Simulation summary

gas-phase reaction Si(OEt)4 + H2S → Si(OEt)3(SH) + EtOH by CCSD(T)//PBE0-D3(BJ) (remark: not checked against measurements) => heat of reaction at 298 K (ΔH, negative if exothermic) 61.9 kJ/mol